## MnAl6Si2 (space group P-62m)
DFT-PBEsol results
theoretical band gap: 0.0 eV

## zircon-type LuVO4 (space group I41/amd)
DFT-HSE06 results
theoretical band gap: 4.6 eV
experiment: band gap 3.8 eV (single crystal)